| compound | space group | system | method | remark | surface energy [J/m2] |
|---|---|---|---|---|---|
| Ta₂Ge | I4/mcm | (101) facet, t_film = 6.0 Å | HSE06 | doubtful: it includes the strain energy of another functional's geometry | 2.37 |
| LaYZn₂In₂ | P3̄m1 | (112̄0) facet, t_film = 7.0 Å | PBEsol | - | 1.23 |
| BaPd₂Sn₂ | P4/nmm | (100) facet, t_film = 4.7 Å | HISS+SOC | doubtful: it includes the strain energy of another functional's geometry | 0.73 |
| ZrTaAg | P4/nmm | (100) facet, t_film = 6.8 Å | r2SCAN | - | 2.03 |